Calculated properties

PBEsol on r2SCAN+rVV10 geometries run on slab model of the orthorhombic Pca21 Hf₀.₅Zr₀.₅O₂ (100) surface (free-standing, 6 cation layers), polar axis: c, cation order: alternating Hf/Zr planes, biaxial strain: +1.5%, adsorbates: none (remark: not checked against measurements) finished: excess energy of the equally strained parent bulk over the zero-strain bulk monoclinic polymorph (P21/c) = 78.0 meV per cation
PBEsol on r2SCAN+rVV10 geometries run on slab model of the orthorhombic Pca21 ZrO₂ (101) surface (free-standing, 8 cation layers), polar axis: c, biaxial strain: +3%, adsorbates: none (remark: not checked against measurements) finished: excess energy of the equally strained parent bulk over the zero-strain bulk monoclinic polymorph (P21/c) = 120.7 meV per cation